DFT results

Formula  Space group  Case  Functional  Remark  Change in the relaxed work of separation per Ge atom (its segregation energy from the crystal to the new surface, negative if it embrittles) [eV]  Relative change in the relaxed work of separation (from the pure crystal's) [%]  Relaxed work of separation (both faces together) [J/m²]
cubic silicon (Si)  Fd3̄m, No. 227  cleavage fracture on a (111) plane decorated with Ge_Si substitutional defects, Ge coverage of the plane 7.8 atoms nm⁻² or 1 per primitive 1×1 cell, no net cell charge, cleavage through a 2.36 Å interlayer gap  r²SCAN+rVV10 on r²SCAN geometries  not checked against measurements  -0.14  -5.1  3.23